DFT results

rev-vdW-DF2 predicts that rhombohedral Bi3GeSe6 in R3, No. 146 has a net magnetic moment μ of 0.00 μ_B/atom.

HSE06+D3 gives trigonal Al2HfF6 in P-3m1, No. 164 a formation energy of -2.87 eV per atom.